Simulation summary

Formula	Symmetry	System	Method	Remark	Net spin moment of the cell [μB]	Largest spin moment on one atom [μB]
orthorhombic ZnCd5S4Se2	No. 25	neutral Cd vacancy (next to 3 S and 1 Se), 24-atom cell	BEEF-vdW	doubtful: the moment doesn't fit the electron count, so bands are partly filled on this k-mesh	1.399	0.230